Simulation summary

RbCd₄As₃ (101̄4) surface (space group R3̄m, No. 166) by r2SCAN+rVV10 -> VBM depth below vacuum 3.81 eV
ThNbSi₃ (space group P6₃/mmc, No. 194) by the Boltzmann equation for a metal (on r2SCAN's electron-phonon coupling, with PBEsol's spin-orbit correction) -> electron mean free path λ at room temperature (r2SCAN, with any SOC correction) 9.4 nm, phonon contribution to the electrical resistivity at room temperature 30.27 uOhm cm, line resistivity at 8 nm linewidth and 300 K (square cross-section, r2SCAN with any spin-orbit coupling correction) 31.5 uOhm cm, electron transport relaxation time τtr at room temperature (Drude model, r2SCAN, incl. any SOC correction) 16.7 fs, maximum-to-minimum directional resistivity ratio from r2SCAN with any spin-orbit coupling correction 1.96, minimum over directions of the phonon-limited resistivity ρ at room temperature (r2SCAN, with SOC correction if any) 20.41 uOhm cm
BaPt₂Al (space group Pmmn, No. 59) by r2SCAN -> net magnetization 0.00 μB per atom
Ta₃Se₄ (space group P6₃/m, No. 176) by r2SCAN -> cell volume per atom 21.7 A^3/atom
ZnGaPS (space group R3m, No. 160), temperature: 300 by r2SCAN+rVV10 -> lattice thermal conductivity along the c axis at room temperature (BTE, r2SCAN) 36.05 W/mK
MgTa₂O₆ (space group Pbcn, No. 60) by Boltzmann equation in the hybrid HSE06 -> proportion of lattice thermal conductivity due to interband phonon tunnelling at room temperature (Boltzmann transport, HSE06) 7.62 %, ratio of largest to smallest principal lattice thermal conductivity at room temperature from the phonon Boltzmann equation at the HSE06 level 1.79, κL along the lowest-κL direction (HSE06, 300 K) 4.58 W/mK, average phonon linewidth-to-frequency ratio at room temperature from the Boltzmann transport equation with HSE06 1.49 %, direction-averaged lattice thermal conductivity κ_lat at room temperature from the HSE06 phonon BTE 5.97 W/mK
Na₂MgSiO₄ (space group Pc, No. 7), temperature: 300 by Boltzmann equation in PBEsol -> average phonon thermal conductivity at room temperature from Boltzmann transport with the PBEsol functional 5.56 W/mK, PBEsol Boltzmann-transport lattice thermal conductivity κl along the lowest-κ direction at room temperature 4.68 W/mK, PBEsol-BTE phonon thermal conductivity anisotropy factor (maximum/minimum) at room temperature 1.43, mean relative phonon linewidth at room temperature (BTE, PBEsol) 2.37 %, fraction of lattice thermal conductivity due to wave-like tunneling at room temperature from the Boltzmann transport equation with PBEsol 9.12 %
LiBeSb (space group P6₃mc, No. 186) by r2SCAN with the gap of HSE06, with independent particles -> highest principal refractive index n_max (1550 nm) 3.48
MgBeTe2 (space group I-42d), (110) surface by r2SCAN -> surface energy γ 0.38 J m⁻²
CdP4 (space group P21/c) by strained cells' stresses (r2SCAN+rVV10) -> longitudinal elastic constant cl (input to AMSET) 112 GPa
MgZr5Ru6 (space group Immm), (101) surface by r2SCAN -> WF 3.69 eV
HfGe₂O₆ (space group P4₂/mnm, No. 136) by r2SCAN -> incompressibility 238 GPa